According to PBEsol, configuration 178420 of 1 C and 2 H added to Si(001) lacking 2 host Si has an energy relative to the initial configuration of 0.21 eV.